First-principles data

According to r2SCAN molecular dynamics, the recoil ejection of SiF from the surface of Si(110) with singly terminated top-layer atoms (9.6 per nm² carrying F instead of H, any others keeping H) (1.25 nm² cell, 0 K, one simulation of a 8.71 eV kick along the outward normal to the whole SiF unit, which is anchored by 3 Si-Si bonds and whose Si sits 1.34 Å below the top atom) has a sphere-integrated magnetic moment on the SiF fragment after 109.71 fs of 0.17 μB and a sphere-integrated magnetic moment on the SiF fragment after 142.41 fs of 0.23 μB.